Calculated properties

1. tetragonal Au$_2$AgZn (No. 123), at 3 GPa: PET-MAD-S 1.6 (machine-learned potential) lowest zone-center optical phonon frequency (negative if imaginary) 61.03 cm^-1
2. orthorhombic ordered NbAs$_{0.25}$P$_{0.75}$ (No. 25): HSE06 lowest zone-center optical phonon frequency (negative if imaginary) 90.20 cm^-1
3. rhombohedral LaCo (No. 166): HSE06 lowest zone-center optical phonon frequency (negative if imaginary) 34.72 cm^-1
4. Y2Co2Te (P-6m2): PBEsol lowest zone-center optical phonon frequency (negative if imaginary) 93.01 cm^-1
5. cubic RhAsSe (No. 198), +0.75% biaxial strain in the (111) plane: r²SCAN lowest zone-center optical phonon frequency (negative if imaginary) 127.3 cm^-1, average ε$_∞$ 18.95, isotropically averaged refractive index n(λ → ∞) 4.354
6. rhombohedral vanadium(IV) sulfide (No. 166): rVV10 (remark: not the ground state; doubtful) lowest zone-center optical phonon frequency (negative if imaginary) 207.9 cm^-1
7. MoNi2Al (P4/mmm): BEEF-vdW lowest zone-center optical phonon frequency (negative if imaginary) 155.6 cm^-1
8. trigonal Ga$_3$AlN$_3$P (No. 156): r²SCAN lowest zone-center optical phonon frequency (negative if imaginary) 88.07 cm^-1
9. orthorhombic NbMoPt$_4$ (No. 47): PET-MAD-S 1.6 (machine-learned potential) lowest zone-center optical phonon frequency (negative if imaginary) 77.45 cm^-1
10. triclinic PdS$_2$Cl$_6$ (No. 2), at 3 GPa: r²SCAN+D3(BJ) (remark: doubtful: it relaxed to a cell whose proportions differ from the given one's by over 8%) lowest zone-center optical phonon frequency (negative if imaginary) 64.38 cm^-1
11. tetragonal Ag$_2$Au (No. 139), +2% biaxial strain in the (001) plane: MACE-MPA-0 (machine-learned potential) lowest zone-center optical phonon frequency (negative if imaginary) 75.92 cm^-1
12. trigonal BaPb$_2$N$_2$ (No. 164): HSE06 lowest zone-center optical phonon frequency (negative if imaginary) 42.42 cm^-1
13. rhombohedral potassium lanthanum sulfide (No. 166), +3% uniaxial strain along [1-100], other dimensions held: PET-OMat-S (machine-learned potential) lowest zone-center optical phonon frequency (negative if imaginary) 78.54 cm^-1
14. tetragonal Al$_2$Se$_2$Te (No. 109): PBEsol lowest zone-center optical phonon frequency (negative if imaginary) 43.86 cm^-1, average ε$_∞$ 6.310, directionally averaged lattice thermal conductivity κ$_L$ at 300 K 2.191 W/mK, basal-plane (⊥ c) lattice thermal conductivity at T = 300 K 2.138 W/mK, lattice thermal conductivity κ$_L$ along c at 300 K 2.297 W/mK, Tr(κ$_L$)/3 at 300 K with zero isotopic mass variance 2.226 W/mK
15. L12 Ni$_3$Ge, +1.6% uniaxial strain along [111], other dimensions held: PBEsol lowest zone-center optical phonon frequency (negative if imaginary) 158.8 cm^-1
16. FeSi-type PtAl, +0.75% shear strain between [110] and [001]: SevenNet-0 (machine-learned potential) lowest zone-center optical phonon frequency (negative if imaginary) 65.51 cm^-1
17. monoclinic OsRuP$_4$ (No. 10): PBEsol lowest zone-center optical phonon frequency (negative if imaginary) 174.6 cm^-1
18. NbPtAl2 (P4/mmm), +0.75% uniaxial strain along [001]: HSE06 lowest zone-center optical phonon frequency (negative if imaginary) 92.67 cm^-1
19. chalcopyrite AgInS2 (I-42d), +2% uniaxial strain along [100]: HISS lowest zone-center optical phonon frequency (negative if imaginary) 41.80 cm^-1
20. tetragonal ordered In$_{0.4}$Ga$_{0.4}$Al$_{0.2}$As (No. 119), +1.6% biaxial strain in the (001) plane, other dimensions held: r²SCAN lowest zone-center optical phonon frequency (negative if imaginary) 50.34 cm^-1
21. monoclinic Ca$_2$Hf$_3$O$_8$ (No. 12), +0.75% shear strain between [100] and [010]: r²SCAN lowest zone-center optical phonon frequency (negative if imaginary) 88.39 cm^-1, average ε$_∞$ 3.600, isotropically averaged refractive index n(λ → ∞) 1.897
22. BaZrO3 (I4/mcm), +4.5% shear strain between [110] and [001]: r²SCAN lowest zone-center optical phonon frequency (negative if imaginary) 41.01 cm^-1, average ε$_∞$ 4.496, isotropically averaged refractive index n(λ → ∞) 2.120; vs lab value: unstrained BaZrO3 (Pm-3m): electronic permittivity 4
23. tetragonal Y$_3$Co$_2$Ga (No. 123), -2.25% biaxial strain in the (001) plane: HSE06 lowest zone-center optical phonon frequency (negative if imaginary) 88.57 cm^-1
24. rhombohedral KTlI$_2$ (No. 160), +3% uniaxial strain along [11-20]: HSE06 lowest zone-center optical phonon frequency (negative if imaginary) 33.40 cm^-1
25. tetragonal Cs$_2$TiBr$_4$Cl$_2$ (No. 139), on the lattice of Rb2TiBr4Cl2: r²SCAN lowest zone-center optical phonon frequency (negative if imaginary) 35.66 cm^-1, average ε$_∞$ 3.655, isotropically averaged refractive index n(λ → ∞) 1.912
26. L12 PtCu$_3$, +3% uniaxial strain along [110]: MEAM (force field) lowest zone-center optical phonon frequency (negative if imaginary) 99.14 cm^-1
27. SrCa3O4 (Pm-3m), +3% biaxial strain in the (001) plane, other dimensions held: PBEsol+D3(BJ) lowest zone-center optical phonon frequency (negative if imaginary) 131.7 cm^-1, average ε$_∞$ 3.856, isotropically averaged refractive index n(λ → ∞) 1.964, refractive index difference n$_e$ − n$_o$ 0.006
28. tetragonal CuIn$_3$P$_2$Se$_2$ (No. 115): r²SCAN lowest zone-center optical phonon frequency (negative if imaginary) 48.07 cm^-1, directionally averaged lattice thermal conductivity κ$_L$ at 300 K 9.915 W/mK, basal-plane (⊥ c) lattice thermal conductivity at T = 300 K 11.14 W/mK, lattice thermal conductivity κ$_L$ along c at 300 K 7.465 W/mK, Tr(κ$_L$)/3 at 300 K with zero isotopic mass variance 9.970 W/mK
29. monoclinic Sn$_3$Pb$_3$S$_2$Se$_4$ (No. 5), -1% biaxial strain in the (010) plane: r²SCAN lowest zone-center optical phonon frequency (negative if imaginary) 14.82 cm^-1
30. monoclinic Cu$_2$HfS$_3$ (No. 11): PET-OMat-S (machine-learned potential) lowest zone-center optical phonon frequency (negative if imaginary) 35.72 cm^-1
31. MgCd3HgS5 (R3m): PBEsol lowest zone-center optical phonon frequency (negative if imaginary) 23.82 cm^-1
32. AgHg2GaS4 (I-42m), +2% biaxial strain in the (001) plane, other dimensions held: HISS+SOC lowest zone-center optical phonon frequency (negative if imaginary) 31.25 cm^-1